[RPBE ΔSCF on r2SCAN+rVV10 geometries] bare (0001)-oriented cobalt surface, N atom (in C6H18N3Si; bonded to 2 C and Si, and to Co of the surface; one of 2 alike) of reacted SiH(NMe2)3 (split into C6H18N3Si (on Co) and H (on Co)), areal coverage of 1.19 per square nanometer (remark: not checked against measurements; other products may be lower): work-function-corrected N 1s BE shift (adsorbate-free surface Φ added) relative to N coordinated to 2 C and one Si in tris(dimethylamino)silane (TDMAS) vapor = -0.13 eV
[HSE06 ΔSCF on r2SCAN+rVV10 geometries] hydroxylated monoclinic HfO2(-111), with 2.3 terminal OH and 2.3 bridging OH per nm², N atom (in C8H19N2OW; bonded to C and W, and to Hf of the surface) of the adsorbed product of the step O-W(NtBu)2(NMe2)* + H2O → O-W(NtBu)2(OH)* + HNMe2 (earlier: W(NtBu)2(NMe2)2 binds at O-H and loses NMe2 as HNMe2), coverage 0.76 per nm² (remark: not checked against measurements; the product may have lower forms): core-level N 1s binding-energy shift (relative to N bonded to C and W in gaseous W(NtBu)2(NMe2)2) = 0.24 eV